Q: What does GGA-PBE give for ZrSi7C8 (space group P3m1)?
A: The computed band gap is 0.83 eV.

Task: estimate the r²SCAN result for ZnCd₂O₃ (space group C2/m, monoclinic).
Answer: density 6.995 g/cm³, mean distance to the nearest neighbour 2.103 Å, lattice constant a 6.897 Å, lattice constant b 5.845 Å, lattice constant c 8.050 Å and β of the conventional cell 98.28 °

Q: What does r²SCAN give for Sn₂SiGeO₈ (space group Cmmm, orthorhombic) (at 4 gigapascals)?
A: The mean electron effective mass is 0.26 m_e.

Q: What does PET-OMat-S (machine-learned potential) give for In₂ScYN₄ (space group Pmm2, orthorhombic) (under uniaxial strain of -0.8% in the [100] direction)?
A: The energy relative to the unstrained cell is 0.717 meV/atom and the uniaxial stress, positive in tension is -2.230 GPa.